Q: What does HSE give for interstitial Al in wurtzite GaN (P63mc) (in the lowest form on its migration path) (remark: not checked against measurements)?
A: The relaxation volume ΔV_rel of the +3 charge state, Fermi energy at the valence band edge is 12.2 Å3 and the trace of the relaxation volume tensor for q = +3, E_F at the CBM is 30.5 Å3.

Task: estimate the r²SCAN (VASP) result for Ge_Si at the ESF on the (111) plane in cubic Si (No. 227) (defect charge of 0).
Answer: defect relaxation volume away from the fault, in the bulk-like region 2.1 Å3